Compound  Case  Functional  Remark  Restoring force on the departing fragment at 112.3 fs [eV/Å]  Restoring force on the departing fragment at 145.3 fs [eV/Å]  Restoring force on the departing fragment at 182.8 fs [eV/Å]  Restoring force on the departing fragment at 224.8 fs [eV/Å]
rearranged form of bare monoclinic HfO2(001), then modified (added HCl: 0.9 per nm²)  recoil ejection of Hf from the surface, kick along the outward normal to the Hf atom, which has 5 Hf-O and 1 Hf-Cl bonds to the surface and lies 1.97 Å below the highest atom, 1.06 nm² cell at 0 K, one trajectory after a recoil of 17.58 eV, the departing fragment being the kicked atoms with any ligands that hung on them, less any that have broken away  r²SCAN molecular dynamics  may be off, as the trajectory didn't conserve energy well  5.14  1.70  1.28  0.21